Simulation summary

Calculations on the orthorhombic AgMgBa (001) surface in Pnma, No. 62 (slab thickness = 9.0 Å) with DFT (r2SCAN) yield an average nearest-neighbor distance ⟨d_NN⟩ of 2.980 angstrom, a z_max − z_min of the slab's atomic positions of 8.381 angstrom and a minimum distance between any two atoms of 2.764 angstrom.
Calculations on an atomically thin sheet of trigonal PdPtTe₃Se in P3m1, No. 156 (3 ML) with r²SCAN+D3(BJ) yield an average nearest-neighbor distance ⟨d_NN⟩ of 2.654 angstrom, an out-of-plane distance between the outermost atoms of 28.23 angstrom and a mean interlayer distance of 10.16 angstrom.
Calculations on the (100) surface of FeNi6 in I4/mmm (3.7 Å film) with DFT (r2SCAN) yield an average nearest-neighbor distance ⟨d_NN⟩ of 2.336 angstrom, a z_max − z_min of the slab's atomic positions of 2.309 angstrom and a minimum distance between any two atoms of 2.274 angstrom.
With DFT (r2SCAN), we obtain for the hexagonal Al₂CuPtTi₂ (112̄0) surface in P6̄m2, No. 187 (slab thickness = 6.5 Å) an average nearest-neighbor distance ⟨d_NN⟩ of 2.563 angstrom, a z_max − z_min of the slab's atomic positions of 4.785 angstrom and a minimum distance between any two atoms of 2.412 angstrom.
With DFT-PBEsol, we obtain for a slab model of the (010) surface of AlGa₂Mg₃ (approximately 7 Å in thickness, {001}-oriented in the parent tetragonal frame, silver in place of the outermost magnesium) an average nearest-neighbor distance ⟨d_NN⟩ of 2.756 angstrom, an out-of-plane distance between the outermost atoms of 4.251 angstrom and a nearest-neighbour distance from a substitution site to the rest of the slab of 2.697 angstrom.
With DFT (r2SCAN), we obtain for the tetragonal Mo₄Sc₃ (100) surface in I4/mmm, No. 139 (slab thickness = 7.9 Å) an average nearest-neighbor distance ⟨d_NN⟩ of 2.668 angstrom, a z_max − z_min of the slab's atomic positions of 6.709 angstrom and a minimum distance between any two atoms of 2.444 angstrom.
Calculations on the cubic RhNbSb (110) surface in F4̄3m, No. 216 (slab thickness = 8.7 Å) with DFT (r2SCAN) yield an average nearest-neighbor distance ⟨d_NN⟩ of 2.581 angstrom, a z_max − z_min of the slab's atomic positions of 6.994 angstrom and a minimum distance between any two atoms of 2.475 angstrom.
With DFT-PBEsol, we obtain for the monoclinic RaS₂ (010) surface in C2/c, No. 15 (slab thickness = 7.2 Å) an average nearest-neighbor distance ⟨d_NN⟩ of 2.432 angstrom, a z_max − z_min of the slab's atomic positions of 5.554 angstrom and a minimum distance between any two atoms of 2.073 angstrom.
With DFT (r2SCAN), we obtain for the (001) surface of Sc4BBi2 in I4/mmm (15.0 Å film) an average nearest-neighbor distance ⟨d_NN⟩ of 2.530 angstrom, a z_max − z_min of the slab's atomic positions of 12.11 angstrom and a minimum distance between any two atoms of 2.260 angstrom.
With DFT (r2SCAN), we obtain for the (110) surface of TiAu2Al in Fm-3m (11.3 Å film) an average nearest-neighbor distance ⟨d_NN⟩ of 2.748 angstrom, a z_max − z_min of the slab's atomic positions of 9.068 angstrom and a minimum distance between any two atoms of 2.739 angstrom.
Calculations on the hexagonal RhCrAs (101̄0) surface in P6̄2m, No. 189 (slab thickness = 11.1 Å) with DFT (r2SCAN) (remark: not the ground state) yield an average nearest-neighbor distance ⟨d_NN⟩ of 2.496 angstrom, a z_max − z_min of the slab's atomic positions of 9.776 angstrom and a minimum distance between any two atoms of 2.428 angstrom.
With DFT (r2SCAN), we obtain for the hexagonal PdZr₆Te₂ (101̄0) surface in P6̄2m, No. 189 (slab thickness = 6.7 Å) an average nearest-neighbor distance ⟨d_NN⟩ of 2.858 angstrom, a z_max − z_min of the slab's atomic positions of 4.722 angstrom and a minimum distance between any two atoms of 2.660 angstrom.